{"compound": "gas-phase dissociation SiH3(vinyl)⁺ → SiH2(vinyl)⁺ + H", "method": "ωB97M-V//ωB97X-D3(BJ)", "remark": "not checked against measurements", "0 K dissociation energy [eV]": 1.17}
{"compound": "H-covered InP(001)-2×2", "system": "reaction Zn(CH3)2(g) + H* → ZnCH3* + CH4(g) (exchange with a surface group; the molecule's C atom bonds to the surface group's H atom, and the rest of the molecule stays on the surface) at a surface P atom, a single H on every dimer, surface cell of 1.39 nm²", "method": "rev-vdW-DF2//r2SCAN+rVV10", "remark": "not checked against measurements", "E_ads before reaction (negative = bound) [eV]": -0.46, "reaction energy from separated reactants to separated products [eV]": -1.09, "ΔE_rxn from the separated reactants to the adsorbed products, prior to desorption [eV]": -1.27, "E_des of the gaseous product [eV]": 0.18}